Calculated properties

With ωB97M-V/SMD//B3LYP-D4 with 12 explicit outer waters, we obtain for aqueous [Cu(C2H8N2)(OH)(H2O)2]⁺ (square pyramidal, doublet, ligand bound by 2 amine N; ligand, in any protonation state: ethylenediamine) a summed IAO partial charge of the outer waters of 0.06 e. Calculations on the Zn(C2O4)2(H2O)²⁻ ion in water solution (trigonal bipyramidal, singlet, ligand bound by 4 carboxyl O; ligand, in any protonation state: oxalate) with ωB97M-V/SMD//B3LYP-D4 with 12 explicit outer waters yield a summed IAO partial charge of the outer waters of -0.41 e. Calculations on aqueous [TiF3(H2O)3] (octahedral, doublet) with ωB97M-V/SMD//B3LYP-D4 with 12 explicit outer waters yield a summed IAO partial charge of the outer waters of 0.16 e. Calculations on [VOCl(H2O)4]+ in water (octahedrally coordinated, doublet spin state) with ωB97M-V/SMD//B3LYP-D4 with 12 explicit outer waters yield a summed IAO partial charge of the outer waters of 0.54 e. Calculations on aqueous [FeCl2(H2O)4]⁺ (octahedral, sextet) with ωB97M-V/SMD//B3LYP-D4 with 12 explicit outer waters yield a summed IAO partial charge of the outer waters of 0.49 e. With ωB97M-V/SMD//B3LYP-D4 with 12 explicit outer waters, we obtain for the aqueous [Al(HO2)(H2O)5]²⁺ ion (octahedral, singlet, ligand bound by 1 O, protonated at O; ligand, in any protonation state: peroxide) a summed IAO partial charge of the outer waters of 0.73 e. Calculations on [Zn(C4H2O4)(H2O)5] in water (octahedral, singlet, ligand bound by 1 carboxyl O; ligand, in any protonation state: maleate) with ωB97M-V/SMD//B3LYP-D4 with 12 explicit outer waters yield a summed IAO partial charge of the outer waters of 0.03 e. With ωB97M-V/SMD//B3LYP-D4 with 12 explicit outer waters, we obtain for aqueous [Fe(C3H4N2)(H2O)5]²⁺ (octahedral, quintet, ligand bound by 1 ring N, protonated at ring N; ligand, in any protonation state: pyrazole) a summed IAO partial charge of the outer waters of 0.49 e. With ωB97M-V/SMD//B3LYP-D4 with 12 explicit outer waters, we obtain for the monoanion [CrO3F]⁻ in water solution (tetrahedral coordination, spin singlet) a summed IAO partial charge of the outer waters of -0.20 e. With ωB97M-V/SMD//B3LYP-D4 with 12 explicit outer waters, we obtain for the monoanion [VO2(C4H4O6)(H2O)]⁻ in water solution (trigonal bipyramidal, singlet, ligand bound by 1 alcohol O and 1 carboxyl O, protonated at alcohol O and carboxyl O; ligand, in any protonation state: L-tartrate) a summed IAO partial charge of the outer waters of -0.01 e. Calculations on the [Fe(C3H4N2)2(H2O)4]3+ cation in aqueous media (octahedral, sextet, ligand bound by 2 ring N, protonated at ring N ×2; ligand, in any protonation state: imidazole) with ωB97M-V/SMD//B3LYP-D4 with 12 explicit outer waters yield a summed IAO partial charge of the outer waters of 0.77 e. With ωB97M-V/SMD//B3LYP-D4 with 12 explicit outer waters, we obtain for the BOF2(OH)²⁻ ion in water solution (tetrahedral coordination, spin singlet) a summed IAO partial charge of the outer waters of -0.56 e. With ωB97M-V/SMD//B3LYP-D4 with 12 explicit outer waters, we obtain for [Fe(C2H3O2)(H2O)5]+ in water (octahedral, quintet, ligand bound by 1 carboxyl O; ligand, in any protonation state: acetate) a summed IAO partial charge of the outer waters of 0.31 e. Calculations on aqueous [Al(HSO4)(H2O)5]²⁺ (octahedral, singlet, ligand bound by 1 sulfuryl O, protonated at sulfuryl O; ligand, in any protonation state: sulfate) with ωB97M-V/SMD//B3LYP-D4 with 12 explicit outer waters (remark: a species often fell apart among outer waters) yield a summed IAO partial charge of the outer waters of 0.91 e. Calculations on aqueous [Pb(NH3)(OH)(H2O)2]⁺ (seesaw, singlet) with ωB97M-V/SMD//B3LYP-D4 with 12 explicit outer waters yield a summed IAO partial charge of the outer waters of 0.05 e. Calculations on [Si(C2O4)2(H2O)2] in water (octahedral, singlet, ligand bound by 4 carboxyl O; ligand, in any protonation state: oxalate) with ωB97M-V/SMD//B3LYP-D4 with 12 explicit outer waters yield a summed IAO partial charge of the outer waters of 0.44 e. With ωB97M-V/SMD//B3LYP-D4 with 12 explicit outer waters, we obtain for the aqueous [Pt(C2H8N2)(H2O)2]²⁺ ion (square planar, singlet, ligand bound by 2 amine N; ligand, in any protonation state: ethylenediamine) a summed IAO partial charge of the outer waters of 0.42 e. Calculations on the aqueous [Ni(CH4N2O)(H2O)5]²⁺ ion (octahedral, triplet, ligand bound by 1 carbonyl O; ligand, in any protonation state: urea) with ωB97M-V/SMD//B3LYP-D4 with 12 explicit outer waters (remark: a structure keeps a stray imaginary mode) yield a summed IAO partial charge of the outer waters of 0.44 e. Calculations on the aqueous [Fe(CH3O3S)(H2O)5]²⁺ ion (octahedral, sextet, ligand bound by 1 sulfuryl O; ligand, in any protonation state: methanesulfonate) with ωB97M-V/SMD//B3LYP-D4 with 12 explicit outer waters yield a summed IAO partial charge of the outer waters of 0.81 e. With ωB97M-V/SMD//B3LYP-D4 with 12 explicit outer waters, we obtain for [WOCl2(OH)(H2O)2] in water (octahedrally coordinated, doublet spin state) a summed IAO partial charge of the outer waters of 0.33 e. With ωB97M-V/SMD//B3LYP-D4 with 12 explicit outer waters, we obtain for the Hf(C2H3O2)(OH)5²⁻ ion in water solution (pentagonal bipyramidal, singlet, ligand bound by 2 carboxyl O; ligand, in any protonation state: acetate) a summed IAO partial charge of the outer waters of -0.87 e. With ωB97M-V/SMD//B3LYP-D4 with 12 explicit outer waters, we obtain for [Cu(SO4)(H2O)5] in water (octahedral, doublet, ligand bound by 1 sulfuryl O; ligand, in any protonation state: sulfate) a summed IAO partial charge of the outer waters of 0.20 e. Calculations on aqueous [WOF5(OH)]²⁻ (pentagonal bipyramidal, singlet) with ωB97M-V/SMD//B3LYP-D4 with 12 explicit outer waters yield a summed IAO partial charge of the outer waters of -0.33 e. Calculations on the [Ru(NH3)4(H2O)2]3+ cation in aqueous media (octahedrally coordinated, doublet spin state) with ωB97M-V/SMD//B3LYP-D4 with 12 explicit outer waters yield a summed IAO partial charge of the outer waters of 0.57 e. With ωB97M-V/SMD//B3LYP-D4 with 12 explicit outer waters, we obtain for the aqueous [Cd(NH2OH)2(H2O)5]²⁺ ion (pentagonal bipyramidal, singlet, ligand bound by 1 O on N and 1 amine N, protonated at O on N and amine N; ligand, in any protonation state: hydroxylamine) a summed IAO partial charge of the outer waters of 0.42 e. Calculations on the aqueous [Ni(C2H3N3)(H2O)5]²⁺ ion (octahedral, triplet, ligand bound by 1 ring N, protonated at ring N; ligand, in any protonation state: 1,2,4-triazole) with ωB97M-V/SMD//B3LYP-D4 with 12 explicit outer waters yield a summed IAO partial charge of the outer waters of 0.44 e. With ωB97M-V/SMD//B3LYP-D4 with 12 explicit outer waters, we obtain for aqueous [Co(C2H4N4)(H2O)5]²⁺ (octahedral, quartet, ligand bound by 1 ring N, protonated at ring N; ligand, in any protonation state: 3-amino-1,2,4-triazole) a summed IAO partial charge of the outer waters of 0.53 e. With ωB97M-V/SMD//B3LYP-D4 with 12 explicit outer waters, we obtain for aqueous [YF3(OH)(H2O)4]⁻ (dodecahedral, singlet) a summed IAO partial charge of the outer waters of -0.40 e. With ωB97M-V/SMD//B3LYP-D4 with 12 explicit outer waters, we obtain for aqueous [Cd(C5H7O2)(H2O)4]⁺ (octahedral, singlet, ligand bound by 2 carbonyl O; ligand, in any protonation state: acetylacetonate) a summed IAO partial charge of the outer waters of 0.25 e. With ωB97M-V/SMD//B3LYP-D4 with 12 explicit outer waters, we obtain for the aqueous [Ru(C7H6N2)(OH)(H2O)4]²⁺ ion (octahedral, doublet, ligand bound by 1 ring N, protonated at ring N; ligand, in any protonation state: benzimidazole) a summed IAO partial charge of the outer waters of 0.56 e. Calculations on the aqueous [Cu(NH3)5]²⁺ ion (square pyramidal, doublet) with ωB97M-V/SMD//B3LYP-D4 with 12 explicit outer waters yield a summed IAO partial charge of the outer waters of 0.18 e. With ωB97M-V/SMD//B3LYP-D4 with 12 explicit outer waters, we obtain for [Ga(C2H6O7P2)(OH)(H2O)3] in water (octahedral, singlet, ligand bound by 2 phosphoryl O, protonated at alcohol O and phosphoryl O ×2; ligand, in any protonation state: 1-hydroxyethane-1,1-diphosphonate) a summed IAO partial charge of the outer waters of 0.14 e.